DFT-HSE06 predicts that orthorhombic Ca2HgAsP (#36) has a calculated band gap of 1.0 eV.
r2SCAN+rVV10 predicts that monoclinic Hg3Se2S (#5) has a bulk modulus of 25 GPa.